Computed values

Task: estimate the r2SCAN+D3(BJ) result for I substituting for S (site 2 of 3) in ZrS3 (P21/m) (1 in 24) (remark: doubtful).
Answer: net spin moment of the cell 0.332 μB and largest spin moment on one atom 0.097 μB

Q: What does HSE06 give for Au-site Pt in L10 AuCu (P4/mmm, No. 123) (site fraction 1/16)?
A: The substitution energy is -0.40 eV.